Computed values

Q: What does HSE06 give for Br<sub>4</sub>I<sub>2</sub>PbTh (Cc, monoclinic) (remark: doubtful: it includes the strain energy of another functional's geometry)?
A: The excess enthalpy over a mechanical mixture of P-31c ThPbI<sub>6</sub> and P-31c ThPbBr<sub>6</sub> is 1.158 meV per atom.

Q: What does revM06 give for BrI<sub>5</sub>PbTh (Cc, monoclinic) (remark: doubtful: it includes the strain energy of another functional's geometry)?
A: The excess enthalpy over a mechanical mixture of P-31c ThPbI<sub>6</sub> and P-31c ThPbBr<sub>6</sub> is 3.167 meV per atom.